Computed values

Calculations on monoclinic CdC5ONH5Cl2 [C2/c, monoclinic] with r2SCAN+rVV10 yield a field gradient Vzz (N) of -3.85 ×10²¹ V/m², a field gradient's asymmetry (N) of 0.32, a quadrupole coupling size (N) of 1.90 MHz, a highest NQR line (N) of 1.58 MHz, a field gradient Vzz (Cd) of -3.78 ×10²¹ V/m² and a field gradient's asymmetry (Cd) of 0.85. Calculations on monoclinic SrCaTi2Ge2O10 [P2_1, monoclinic] with HSE06 hybrid DFT yield a calculated band gap of 4.53 eV.